Calculated properties

Formula, Space group, Case, Method, Energy change ΔE on giving off solid Pt [eV/atom], First-step mass loss due to Pt release [%], Energy change ΔE on giving off solid Sb [eV/atom], First-step mass loss due to Sb release [%]
half-Heusler ScPtSb, F-43m, species: Pt Sb, r2SCAN meta-GGA, 1.68, 53.9, 1.31, 33.7